Computed values

rev-vdW-DF2 predicts that Co(acac)2 adsorbed on Co/Si-terminated CoSi(100) precovered with 20.5 Co per nm² (1.56 nm² cell, acac: acetylacetonate) has a shortest bond between an Co atom of the adsorbate and an Co atom of the surface of 2.50 angstrom, a shortest C–Co bond length between adsorbate and surface of 1.99 angstrom, a shortest O–Co bond length between adsorbate and surface of 1.91 angstrom, a largest C-C bond length inside the adsorbate of 1.51 angstrom, a d$_{max}$(Co-O) within the adsorbate of 1.92 angstrom and a d$_{max}$(C-O) within the adsorbate of 1.42 angstrom.